Computed values

- Ba3SnO4 (Pmn2_1, #31), electron transport: HSE06 + spin-orbit coupling thermopower S with 1e+18 carriers/cm³ at 900 K -718 uV/K, thermopower S with 1e+19 carriers/cm³ at 900 K -520 uV/K, thermopower S with 1e+20 carriers/cm³ at 900 K -324 uV/K, thermopower S with 1e+21 carriers/cm³ at 900 K -142 uV/K